First-principles data

According to RPBE, the (10-10) surface of WC-type MoN (P-6m2) has a DFT-RPBE adsorption energy E$_{ads}$ of H of -0.46 eV, a DFT-RPBE adsorption energy E$_{ads}$ of N of 0.15 eV and a difference in energy of adsorption (H minus N) at the GGA-RPBE level of -0.61 eV.
According to RPBE, the (110) facet of palladseite (Pd$_{17}$Se$_{15}$) (slab: large) has a DFT-RPBE adsorption energy E$_{ads}$ of H of -0.30 eV, an adsorption energy of CO calculated with the RPBE functional of -0.97 eV and a difference in adsorption energy (H minus CO) calculated with the RPBE functional of 0.67 eV.